DFT results

We ran r2SCAN on Mn3MgSc2P3 (Amm2, No. 38) and found that its formation energy from the elements is -0.91 eV/atom.